Calculated properties

With r2SCAN, we obtain for Os3As2P4 [Pnnm] a strongest IR peak position of 281 1/cm, an integrated intensity of the strongest infrared band of 1202 km/mol per formula unit, a total IR intensity per unit volume of 46.77 km/mol per Å³, an IR intensity ratio I_max/ΣI of 18 % and a maximum zone-center phonon frequency without the nonanalytic correction of 497 1/cm.

With r2SCAN+D4, we obtain for Si3H(NH2)NCl7 [P1] a strongest IR peak position of 882 1/cm, an integrated intensity of the strongest infrared band of 980 km/mol per formula unit, a total IR intensity per unit volume of 16.07 km/mol per Å³, an IR intensity ratio I_max/ΣI of 18 % and a maximum zone-center phonon frequency without the nonanalytic correction of 3648 1/cm.

With r2SCAN+rVV10, we obtain for Al2Li2SeSCl4 [C2] a strongest IR peak position of 453 1/cm, an integrated intensity of the strongest infrared band of 534 km/mol per formula unit, a total IR intensity per unit volume of 12.91 km/mol per Å³, an IR intensity ratio I_max/ΣI of 18 % and a maximum zone-center phonon frequency without the nonanalytic correction of 487 1/cm.

Calculations on MgMnC2O6 [R-3] with PBEsol+U yield a strongest IR peak position of 1411 1/cm, an integrated intensity of the strongest infrared band of 5597 km/mol per formula unit, a total IR intensity per unit volume of 77.10 km/mol per Å³, an IR intensity ratio I_max/ΣI of 74 % and a maximum zone-center phonon frequency without the nonanalytic correction of 1428 1/cm.

Calculations on manganese(II) sulfate [I-42m] with PBE+U+D3 yield a strongest IR peak position of 1049 1/cm, an integrated intensity of the strongest infrared band of 1914 km/mol per formula unit, a total IR intensity per unit volume of 54.33 km/mol per Å³, an IR intensity ratio I_max/ΣI of 51 % and a maximum zone-center phonon frequency without the nonanalytic correction of 1049 1/cm.